Calculated properties

[DFT-r2SCAN] rhodium aluminide (Pm-3m), silver replacing rhodium (Ag_Rh) (remark: not checked against measurements): Ag impurity formation energy, referenced to bulk Ag and bulk Rh = 2.99 eV
[PBEsol on r2SCAN geometries] AlIr (Pm-3m), rhodium replacing iridium (Rh_Ir) (remark: not checked against measurements): Rh impurity formation energy, referenced to bulk Rh and bulk Ir = -0.34 eV
[r2SCAN+rVV10 on r2SCAN geometries] an extra Sn atom in amorphous LaAlO3, charge 0, mean over cells' lowest sites (remark: not checked against measurements; a learned potential made the glass): insertion energy relative to bulk Sn = 2.18 eV, incorporation energy relative to an isolated Sn atom = -1.21 eV
[RPBE on r2SCAN geometries] TaTiN₂ (I4₁/amd), interstitial zinc (Znᵢ), alloy with ordered site occupancies (remark: not checked against measurements): heat of solution of Zn from bulk zinc = 8.80 eV
[optB86b-vdW on r2SCAN geometries] titanium monosilicide (Pnma), rhenium replacing titanium (Re_Ti), chemical potentials bounded by the elemental phases or spontaneous vacancy formation, competing compounds not considered (remark: not checked against measurements): solution energy of Re under Ti-rich conditions, relative to bulk Re = 1.81 eV, solution energy of Re under Si-rich conditions, relative to bulk Re = 0.26 eV
[RPBE on r2SCAN geometries] diniobium nitride (P-31m), manganese replacing nitrogen (Mn_N), most stable of the symmetry-inequivalent sites (remark: not checked against measurements): Mn impurity formation energy, referenced to bulk Mn and N₂ = 5.67 eV
[DFT-r2SCAN] AlOs (Pm-3m), manganese replacing osmium (Mn_Os) (remark: not checked against measurements): Mn impurity formation energy, referenced to bulk Mn and bulk Os = -0.23 eV
[DFT-r2SCAN] hafnium diboride (P6/mmm), osmium replacing boron (Os_B), chemical potentials bounded by the elemental phases or spontaneous vacancy formation, competing compounds not considered (remark: not checked against measurements; may not be converged with the cell's size): solution energy of Os under Hf-rich conditions, relative to bulk Os = 5.30 eV, solution energy of Os under B-rich conditions, relative to bulk Os = 6.91 eV